Compound, Symmetry, Case, Functional, Electron affinity (EA) [eV]
BiSb3Se4Te2, Cm, "sheet, 1 layer", rVV10, 4.97
KCdBiCl6, P312, "(11-20) surface, 3.5 Å film", hybrid DFT (HSE06), 3.82
Ag2GeTe3(110) surface, No. 36, 19.8 Å film, PBEsol+D3(BJ), 4.53
Pb4SSeTe2(010) surface, No. 8, 11.0 Å film, DFT (PBEsol), 4.06